DFT results

r2SCAN meta-GGA gives rhombohedral Cu4Si3 (space group R-3m, no. 166) a volumetric mass density of 5.74 g cm⁻³, a decomposition energy (negative if stable) of 70 meV per atom, a cohesive energy of 4.21 eV/atom and an electronic density of states at the Fermi level N(E_F) of 0.17 per eV per atom. r²SCAN+rVV10 predicts that orthorhombic VK2O2S (space group Cmcm, no. 63) (remark: the magnetic order is undecided) has a max. atomic moment of 0.86 μB, a saturation magnetization of 0.11 T and an energy of the lowest non-ferromagnetic order relative to the ferromagnetic state of 0.0 meV per magnetic atom.